Task: estimate the DFT (PBEsol) result for Cu substituting for Pt (next to 6 S) in a sheet of Pt3SeS5 (1 in 9).
Answer: total magnetization of the cell 1 μB and highest spin moment of any atom 0.240 μB

Task: estimate the r2SCAN+D3(BJ) result for the (100) surface of AsCaK [#129] (7.6 Å thick layer).
Answer: IP 3.58 eV